Formula & Symmetry & Functional & Hill shear modulus [GPa] & E$_{Hill}$ [GPa] & c$_{11}$ [GPa] & c$_{12}$ [GPa] & c$_{13}$ [GPa] & c$_{33}$ [GPa] \\
\hline
Cs$_2$CuAuCl$_6$ & I4/mmm & MACE-MPA-0 (machine-learned potential) & 6.62 & 17.07 & 24.32 & 13.04 & 4.06 & 31.35 \\
CdGa2 & I4/mmm & r²SCAN & 6.68 & 19.29 & 64.90 & 57.98 & 45.95 & 80.71 \\